Calculated properties

- Hf(NH3)I2 on Hf/N-terminated HfN(100): r2SCAN+rVV10//rev-vdW-DF2 (remark: the same calculation in rev-vdW-DF2 missed its lab check) reaction energy to form it from solid hafnium and gaseous HI, NH3 and H2 -5.71 eV